Co2CuAl2 in I4/mmm, (110) surface, 8.0 Å film by rMS-RPBEl -> electron work function 4.47 eV
Sc4Ir3 in #166 by rev-vdW-DF2 -> density of electronic states g(E) within roughly 0.2 eV on either side of the Fermi level 0.586 states/eV per atom
majindeite (Mg2Mo3O8) by r²SCAN (remark: doubtful: the cell's symmetry or starting geometry may have kept it from a lower structure) -> density of electronic states g(E) within roughly 0.4 eV on either side of the Fermi level 0.037 states/eV per atom
Pt2CuZn in #139, (100)-oriented surface, 9.9 Å slab by r²SCAN -> electron work function 4.98 eV
HfRuPtSi2 in #119, (100)-oriented surface, 7.9 Å slab by HISS+SOC -> density of electronic states g(E) within roughly 0.2 eV on either side of the Fermi level 0.364 states/eV per atom
Mg2GeSiN4 in #31, (010)-oriented surface, 11.4 Å slab by HISS -> calculated band gap E_g 3.84 eV
In6NP5 in #25, Fe dopant on an In site (site 4 of 4), 1 out of 12 by N12 (remark: doubtful: it includes the strain energy of another functional's geometry) -> substitution energy 1.68 eV
Zr3Co2PtAl3 in #189, (10-10)-oriented surface, 6.0 Å slab by r²SCAN -> surface formation energy 2.28 J/m²
Sc3CoAl3Sn2 in #189, (10-10)-oriented surface, 12.0 Å slab by HSE -> calculated band gap E_g 0.00 eV
CuCd2InSe4 in #8, (010)-oriented surface, 10.5 Å slab by HSE -> ionization energy 5.56 eV
GaAl2PSb2 in #1, Ge dopant on a Sb site (site 2 of 4), 1 out of 8 by HSE -> calculated largest eigenvalue gap in the neighborhood of the Fermi level 0.648 eV, calculated electronic gap between occupied and empty levels 0.000 eV
HfTiBi in #62 by r²SCAN -> V/N 21.4 Å³ per atom
KCN in #59, (001)-oriented surface, 5.3 Å slab by N12-SX -> calculated band gap E_g 6.54 eV
Y2Pt2Bi in #127, (100)-oriented surface, 3.9 Å slab by HSE03+SOC -> calculated band gap E_g 0.00 eV
Ti2GaGe3 in #6 by r²SCAN -> length of lattice vector a 3.655 Å, cell length b 3.672 Å, unit-cell parameter c 7.332 Å, crystal density 6.678 g cm⁻³, average nearest-neighbor distance 2.608 Å, avg. distance from Ge to its 12 NNs 2.875 Å
HfPt6Ga in #123, neutral Pt vacancy (next to 4 Ga and 8 Pt), supercell size: 32 atoms, reference: pure elements by PET-OMat-S (machine-learned potential) -> ΔE_f 1.26 eV
CaRu2Zn2B in #123, neutral B vacancy, supercell of 24 atoms by HSE -> density of electronic states g(E) within roughly 0.4 eV on either side of the Fermi level 0.585 states/eV per atom
Sr2Cu2CoO2S2 in #139, (100)-oriented surface, 7.6 Å slab by HSE12 -> net magnetization 0.33 Bohr magnetons per atom
Y2Pt3Cu in #194, (10-10)-oriented surface, 4.7 Å slab by optB88-vdW (remark: doubtful: it includes the strain energy of another functional's geometry) -> surface formation energy 1.64 J/m²
SrZn2Al5 in #71, (010)-oriented surface, 18.3 Å slab by MS-B86bl (remark: doubtful: it includes the strain energy of another functional's geometry) -> surface formation energy 0.81 J/m²
CoPtCuAl5 in #99, (110)-oriented surface, 6.0 Å slab by HSE (remark: doubtful: it includes the strain energy of another functional's geometry) -> surface formation energy 1.37 J/m²
K2AlH5 in #123, Pb dopant on an Al site, 1 out of 4 by r2SCAN+rVV10 (remark: doubtful: the moment doesn't fit the electron count, so bands are partly filled on this k-mesh) -> total spin moment per cell 0.852 Bohr magnetons, maximum atom-resolved spin moment 0.095 Bohr magnetons
NiSbO2 in #20, neutral O vacancy, supercell size: 32 atoms, reference: pure elements by r²SCAN -> ΔE_f 2.96 eV
Ga5AlNP5 in #6, neutral P vacancy (site 5 of 5), supercell size: 24 atoms, reference: pure elements by GGA-PBEsol -> ΔE_f 2.98 eV